Simulation summary

At the PBE0-D3(BJ)//ωB97X-D3(BJ) level, gaseous Ta(NEt2)2 (name: bis(diethylamido)tantalum) shows a quartet–doublet electronic energy gap (EQ − ED) of 0.07 eV.
At the ωB97M-V//ωB97X-D3(BJ) level, gaseous PdF4⁺ (doublet, in loosely held pieces, cation of: palladium tetrafluoride) (remark: a ground state's spin is unsure) shows a quartet–doublet electronic energy gap (EQ − ED) of 0.26 eV.
At the ωB97M-V//ωB97X-D3(BJ) level, gaseous OsBr4⁺ (doublet, cation of: osmium tetrabromide) shows a quartet–doublet electronic energy gap (EQ − ED) of 0.21 eV.
According to PBE0-D3(BJ)//ωB97X-D3(BJ), gaseous PtOBr (name: bromooxoplatinum) (remark: a ground state's spin is unsure) has a quartet–doublet electronic energy gap (EQ − ED) of 0.05 eV.
At the PBE0-D3(BJ)//ωB97X-D3(BJ) level, gaseous Ru(N2)⁻ (doublet, anion of: (dinitrogen)ruthenium) shows a quartet–doublet electronic energy gap (EQ − ED) of 0.23 eV.
At the PBE0-D3(BJ)//ωB97X-D3(BJ) level, gaseous RhCl4 (name: rhodium tetrachloride) shows a quartet–doublet electronic energy gap (EQ − ED) of 0.15 eV.
At the PBE0-D3(BJ)//ωB97X-D3(BJ) level, gaseous TiF2(NH3)⁻ (doublet, anion of: amminedifluorotitanium) shows a quartet–doublet electronic energy gap (EQ − ED) of 0.13 eV.
At the PBE0-D3(BJ)//ωB97X-D3(BJ) level, gaseous Ta(NH2)2 (name: diamidotantalum) shows a quartet–doublet electronic energy gap (EQ − ED) of 0.10 eV.
At the PBE0-D3(BJ)//ωB97X-D3(BJ) level, gaseous Ru(CO)(PMe3)⁻ (doublet, anion of: carbonyl(trimethylphosphine)ruthenium) shows a quartet–doublet electronic energy gap (EQ − ED) of 0.29 eV.
According to r²SCAN-D4//ωB97X-D3(BJ), gaseous Ti(NH2)2⁻ (doublet, anion of: diamidotitanium) has a quartet–doublet electronic energy gap (EQ − ED) of 0.28 eV.
According to PBE0-D3(BJ)//ωB97X-D3(BJ), gaseous RuOBr2⁺ (doublet, cation of: dibromooxoruthenium) has a quartet–doublet electronic energy gap (EQ − ED) of 0.18 eV.
At the ωB97M-V//ωB97X-D3(BJ) level, gaseous Mo(CO)3(CNMe)⁺ (doublet, cation of: tricarbonyl(methyl isocyanide)molybdenum) shows a quartet–doublet electronic energy gap (EQ − ED) of 0.26 eV.
According to B2GP-PLYP-D3(BJ)//ωB97X-D3(BJ), gaseous Fe(C4H6)(CO)3⁺ (doublet, cation of: (butadiene)tricarbonyliron) has a quartet–doublet electronic energy gap (EQ − ED) of 1.06 eV.
At the B2GP-PLYP-D3(BJ)//ωB97X-D3(BJ) level, gaseous TiMeF⁻ (doublet, anion of: fluoro(methyl)titanium) (remark: spin-contaminated) shows a quartet–doublet electronic energy gap (EQ − ED) of 0.23 eV.
At the r²SCAN-D4//ωB97X-D3(BJ) level, gaseous IrHCl (name: chlorohydridoiridium) shows a quartet–doublet electronic energy gap (EQ − ED) of 0.13 eV.
At the B2GP-PLYP-D3(BJ)//ωB97X-D3(BJ) level, gaseous RuO(OH)2⁻ (doublet, anion of: dihydroxooxoruthenium) shows a quartet–doublet electronic energy gap (EQ − ED) of 0.59 eV.
At the PBE0-D3(BJ)//ωB97X-D3(BJ) level, gaseous Ru(CNMe)⁻ (doublet, anion of: (methyl isocyanide)ruthenium) shows a quartet–doublet electronic energy gap (EQ − ED) of 0.45 eV.
According to B2GP-PLYP-D3(BJ)//ωB97X-D3(BJ), gaseous FeCl2(CO)3⁻ (doublet, anion of: tricarbonyldichloroiron) (remark: spin-contaminated) has a quartet–doublet electronic energy gap (EQ − ED) of 0.40 eV.
At the B2GP-PLYP-D3(BJ)//ωB97X-D3(BJ) level, gaseous Sb(SiMe3)⁺ (doublet, rearranged, cation of: (trimethylsilyl)antimony) shows a quartet–doublet electronic energy gap (EQ − ED) of 0.18 eV.
At the B2GP-PLYP-D3(BJ)//ωB97X-D3(BJ) level, gaseous RhCl2(NH2)⁻ (doublet, anion of: amidodichlororhodium) shows a quartet–doublet electronic energy gap (EQ − ED) of 0.54 eV.
At the r²SCAN-D4//ωB97X-D3(BJ) level, gaseous WMe4⁻ (doublet, anion of: tetramethyltungsten) shows a quartet–doublet electronic energy gap (EQ − ED) of 0.36 eV.
At the B2GP-PLYP-D3(BJ)//ωB97X-D3(BJ) level, gaseous NiCl2(NH3)⁺ (doublet, cation of: amminedichloronickel) (remark: a ground state's spin is unsure) shows a quartet–doublet electronic energy gap (EQ − ED) of 0.11 eV.
According to r²SCAN-D4//ωB97X-D3(BJ), gaseous RuHCl3⁺ (doublet, rearranged, cation of: trichlorohydridoruthenium) (remark: a ground state's spin is unsure) has a quartet–doublet electronic energy gap (EQ − ED) of -0.48 eV.
At the PBE0-D3(BJ)//ωB97X-D3(BJ) level, gaseous NiCl2(OMe2)⁺ (doublet, cation of: dichloro(dimethyl ether)nickel) (remark: a ground state's spin is unsure) shows a quartet–doublet electronic energy gap (EQ − ED) of -0.10 eV.
At the r²SCAN-D4//ωB97X-D3(BJ) level, gaseous PtO2⁺ (doublet, cation of: platinum dioxide) shows a quartet–doublet electronic energy gap (EQ − ED) of 0.34 eV.
According to B2GP-PLYP-D3(BJ)//ωB97X-D3(BJ), gaseous ReO(NH2)⁻ (doublet, anion of: amidooxorhenium) (remark: a ground state's spin is unsure) has a quartet–doublet electronic energy gap (EQ − ED) of 0.30 eV.
According to B2GP-PLYP-D3(BJ)//ωB97X-D3(BJ), gaseous MoOCl2⁻ (doublet, anion of: dichlorooxomolybdenum) has a quartet–doublet electronic energy gap (EQ − ED) of 0.33 eV.
According to ωB97M-V//ωB97X-D3(BJ), gaseous Ta(O)H⁻ (doublet, anion of: hydridooxotantalum) has a quartet–doublet electronic energy gap (EQ − ED) of 0.41 eV.
At the ωB97M-V//ωB97X-D3(BJ) level, gaseous Cr(CO)5⁺ (doublet, cation of: pentacarbonylchromium) (remark: a ground state's spin is unsure) shows a quartet–doublet electronic energy gap (EQ − ED) of -0.03 eV.
According to B2GP-PLYP-D3(BJ)//ωB97X-D3(BJ), gaseous Ti(NH2)(NMe2)⁻ (doublet, anion of: amido(dimethylamido)titanium) (remark: spin-contaminated) has a quartet–doublet electronic energy gap (EQ − ED) of 0.37 eV.
According to r²SCAN-D4//ωB97X-D3(BJ), gaseous Zr(OMe) (name: methoxozirconium) has a quartet–doublet electronic energy gap (EQ − ED) of 0.07 eV.
According to B2GP-PLYP-D3(BJ)//ωB97X-D3(BJ), gaseous OsS2⁺ (doublet, cation of: osmium disulfide) (remark: spin-contaminated) has a quartet–doublet electronic energy gap (EQ − ED) of 0.30 eV.